hafnon (HfSiO4), diffusion of interstitial silver, path: the lowest for long-range travel along one line, charge 0 by r2SCAN meta-GGA (remark: a rival form or path lies close; the supercell may bias an open shell's anisotropy; it may have changed its form; not checked against measurements) → migration barrier at a hydrostatic volume change of +1.5% 0.106 eV, migration barrier at -2% biaxial strain in the (001) plane 0.042 eV, migration barrier at +1% strain under uniaxial stress along [100] in the most favourable orientation 0.146 eV